Calculated properties

Formula, Symmetry, Method, Mean atomic volume [Å3/atom]
platinum selenide Pt₂Se₃, #166, vdW-DF-cx, 19.7
hafnium aluminum carbide Hf₂Al₃C₄, #194, r2SCAN, 11.7